First-principles data

Crystal & Space group & System & Theory & Remark & Result \\
\hline
CaTi2O4 & Cmcm & Cr substituting for Ca, 1 in 6 & hybrid DFT (HSE06) & doubtful: it includes the strain energy of another functional's geometry & energy of substitution 0.3 eV \\
Y3LaPo4 & Pm-3m & Bi_{Po} defect (next to 2 La and 4 Y), substitution level 1/16 & r2SCAN+SOC & - & electronic density of states near the Fermi level (within about 0.4 eV) 0.700 states/eV per atom \\